First-principles data

r²SCAN run on BiNbO4 (space group C2/c), (010) surface, 16.8 Å film finished: surface energy per unit area = 0.89 J/m²
PET-OMAD-S (machine-learned potential) run on orthorhombic ordered AgTe0.5SSe0.5 (space group #36) finished: G_VRH = 5.96 GPa, E_Hill = 17.04 GPa, ν_H = 0.431, polycrystalline P-wave velocity = 3.055 km/s, v_t (polycrystal) = 1.066 km/s, Debye temperature from elastic wave velocities = 122.3 K
HSE06 run on monoclinic RbTlIn2I3Cl (space group #6) finished: Debye temperature from elastic wave velocities = 94.09 K
r²SCAN run on orthorhombic Ti2ZnGe3 (space group #38), (110) surface, d_slab = 7.7 Å finished: surface energy per unit area = 1.27 J/m²